Computed values

Within HSE, a F–Mg defect pair (F_C–Mg_Si) in 4H-silicon carbide (space group P63mc) (4H polytype, charge 0, spin 1/2, on the hexagonal site of C and the quasi-cubic site of Si, about C1 symmetry, nucleus: Si with 4 C at 1.88 to 1.89 Å, 2.92 Å from the atom with the most spin) (remark: this charge is never the stable one; the isotropic part lacks core polarization) is found to have a smallest-magnitude principal value of the ²⁹Si hyperfine tensor of -32.9 MHz, a ²⁹Si A-tensor principal component of second-largest magnitude of -33.6 MHz and a largest-magnitude principal component of A(²⁹Si) of -40.6 MHz.